[optB86b-vdW] RuPdSi2 (P21), (001) surface, 14.2 Å film: work function = 4.86 eV
[GGA-PBEsol] (112̄0)-oriented CuNi surface (No. 187), 7.4 Å film: work function = 4.58 eV